DFT results

compound	symmetry	system	method	remark	result
YMoN2	Pnma, No. 62	-	DFT-r2SCAN	-	magnetization M 0.00 Bohr magnetons per atom
Ag7(SeO3)4	P1, No. 1	-	DFT-r2SCAN	-	enthalpy of formation -0.54 eV/atom
Ba3ZnV4(PO4)8	P1	-	r2SCAN+U	-	maximum local magnetic moment 0.81 Bohr magnetons; saturation magnetic polarisation J_s 0.00 T; energy by which FM order is favored over the best competing order -1 meV per magnetic atom
Sc2Mo6N9	P6_3/mcm, No. 193	-	DFT-r2SCAN	-	magnetization M 0.00 Bohr magnetons per atom
Ni3Ir2Zn4GeSb	P3m1, No. 156	-	DFT-r2SCAN	the magnetic order is undecided	maximum local magnetic moment 0.38 Bohr magnetons; saturation magnetic polarisation J_s 0.07 T; absolute value of the spin polarization at E_F 37 %; energy by which FM order is favored over the best competing order 1 meV per magnetic atom
GaSiAs	Imm2, No. 44	-	DFT-r2SCAN	-	bulk modulus B_0 79 GPa
Ni9Al4Si12	F-43m, No. 216	-	DFT-r2SCAN	-	enthalpy of formation -0.45 eV/atom
Hf2PbN	P6_3/mmc, No. 194	-	DFT-r2SCAN	-	calculated energy band gap 0.00 eV
PbIn16Se7S16(201) surface	Cmm2, No. 35	-	DFT-r2SCAN	may be polar	γ_surf 0.42 J m⁻²
Li4Hg29Mn2Se32	Cmm2, No. 35	-	r2SCAN+rVV10	-	density ρ 7.56 g/cm³; energy above the convex hull of competing phases 53 meV/atom; cohesive energy 2.15 eV/atom; DOS at the Fermi level 0.06 per eV per atom
MnAl2O5	Cmcm, No. 63	-	DFT-HSE06	-	calculated energy band gap 2.69 eV
MnCo4Al5	P4/m	(130) surface	DFT-r2SCAN	-	γ_surf 2.02 J m⁻²
Zr(TeO3)2	P21	-	DFT-r2SCAN	-	magnetization M 0.00 Bohr magnetons per atom
BeZrTe	P-3m1	-	r2SCAN+rVV10	-	atomic volume 21.0 Å³ per atom
Ga5Al3TiO14	P1, No. 1	pair: Al Ga	a learned potential	-	lowest two-atom swap energy from a machine-learned potential (MLIP-relaxed cells, no DFT relaxation) -0.06 eV; E(lowest other ordering) − E(crystal) from an ML potential (ML-relaxed cells without DFT relaxation, smallest cells only unless clearly negative in another) -7 meV/atom
Ba6Zn2Ta3WO18	I4/mmm	-	DFT-r2SCAN	-	enthalpy of formation -2.98 eV/atom
ZnPSe2S	C2/m, No. 12	-	DFT-HSE06	-	magnetization M 0.00 Bohr magnetons per atom
CaEr3Ir7Si7	P4/nmm, No. 129	-	DFT-r2SCAN	4f moments left out	magnetization M 0.00 Bohr magnetons per atom
Ca15Eu(O2)16	I4/mmm, No. 139	-	PBE0	-	enthalpy of formation -1.90 eV/atom
monoclinic lanthanum tantalate(012) surface	-	-	DFT-r2SCAN	-	γ_surf 0.93 J m⁻²
BiScO3 (bismuth scandate)	R-3, No. 148	-	DD-r2SCANH with spin-orbit coupling	-	difference between the lowest direct and fundamental band gaps (E_dir − E_g) in DD-r2SCANH 0.64 eV
Li2SrCaAl6N8	P4_2/m, No. 84	-	DD-r2SCANH with spin-orbit coupling	-	difference between the lowest direct and fundamental band gaps (E_dir − E_g) in DD-r2SCANH 0.28 eV
YCu2ScTeSe3	Pm, No. 6	-	DFT-HSE06	-	calculated E_g (direct) 1.37 eV; bandgap calculated with spin–orbit coupling (SOC) 1.20 eV; density ρ 5.40 g/cm³; energy above the convex hull of competing phases 50 meV/atom
alpha-silver(II) sulfate	C2/c, No. 15	-	DFT-HSE06	-	calculated energy band gap 1.90 eV